At the r²SCAN level, L21 Pd<sub>2</sub>ZrAl shows a formation energy per atom of -0.83 eV atom⁻¹.

According to HSE, Ruddlesden-Popper Rb<sub>3</sub>Cd<sub>2</sub>Cl<sub>7</sub> has a calculated bandgap of 3.92 eV.

According to r²SCAN, monoclinic Na<sub>5</sub>(N<sub>3</sub>)Cl<sub>4</sub> (C2/m) has a formation energy per atom of -1.40 eV atom⁻¹.

According to RPBE energies in a Boltzmann average over cells with 0 to 3 CO, Pd/Ni/Rh(111), 100 °C has a CO coverage θ of 0.25 ML.